monoclinic YBaF5 (#15), substitutional Eu on the Y site, 1 of 4 replaced; SevenNet-0 (machine-learned potential); energy of substitution: 2.4 eV
Mn2CoGa (F-43m), Si substituting for Ga, 1 in 8; DFT-r2SCAN; near-Fermi-level density of states (DOS, window half-width ≈ 0.4 eV): 0.345 states/eV per atom; near-EF spin polarization: 21.81 %; M_tot per cell: 65 Bohr magnetons; largest atomic spin magnetic moment: 3.608 Bohr magnetons